First-principles data

1. cubic Co1 Ga1 Mn1 Nb1 (F-43m, No. 216): DFT-PBEsol lattice parameter along the a axis 5.873 Å, crystal density 9.066 g cm⁻³, average nearest-neighbor distance 2.543 Å, smallest interatomic separation 2.543 Å